DFT results

According to r2SCAN, cubic RuSi (ruthenium monosilicide) [Pm-3m] (under (112)[11-1] shear, all other stress components relaxed) has a min. phonon freq. (7% shear strain, small-supercell q-points, excl. Γ acoustic modes, imaginary if < 0) of 3.16 THz and a min. phonon freq. (10.5% shear strain, small-supercell q-points, excl. Γ acoustic modes, imaginary if < 0) of 1.40 THz. According to r2SCAN, WC [P-6m2] (WC-type structure, in shear on (11-20) along [0001], other stresses relaxed) has a min. phonon freq. (17.5% shear strain, small-supercell q-points, excl. Γ acoustic modes, imaginary if < 0) of 1.97 THz.